formula & symmetry & case & method & remark & solute-vacancy binding energy (positive if they attract) [eV] \\
\hline
HfC & Fm-3m & Ga migration by the vacancy mechanism, on Hf's site, paired with a vacancy of Hf & optB86b-vdW on r2SCAN geometries & not checked against measurements; a lower resting form isn't counted & 1.63 \\
ruthenium monoaluminide & Pm-3m & Rh diffusion via vacancies, substitutional on the Al site, paired with V_Al & PBEsol on r2SCAN geometries & not checked against measurements; a lower, disordered structure isn't counted; the vacancy wasn't relaxed in its final electronic state; in the lowest pair an atom of Ru has filled the Al vacancy and left its own site empty & 0.83 \\
ruthenium monosilicide & Pm-3m & Cu diffusion via vacancies, substitutional on the Si site, paired with V_Si & PBEsol on r2SCAN geometries & not checked against measurements; may not be converged with the cell's size & -0.28 \\
AlIr & Pm-3m & La diffusion via vacancies, substitutional on the Al site, paired with V_Al & optB86b-vdW on r2SCAN geometries & not checked against measurements & 0.22 \\